Simulation summary

According to an optimally tuned hybrid (PBE-based, with a spin-orbit correction), SrMg2Br6 (#148) has a computed difference between the minimum direct gap and the fundamental gap with the optimally tuned hybrid functional of 0.00 eV. According to r2SCAN+U, MnFeF4 (#6) (remark: the magnetic order is undecided) has a magnetic moment of 0.83 μB per atom. At the DFT (r2SCAN) level, LiVAs (#129) shows a density of 4.57 g/cm^3, a decomposition energy (negative if stable) of 19 meV/atom, an energy of cohesion of 3.73 eV atom⁻¹ and a N(E_F) of 0.03 per eV per atom. At the DFT (r2SCAN) level, MgMn3Ni3Ir (#166) shows a density of 8.83 g/cm^3, a decomposition energy (negative if stable) of 31 meV/atom, an energy of cohesion of 4.36 eV atom⁻¹ and a N(E_F) of 0.23 per eV per atom.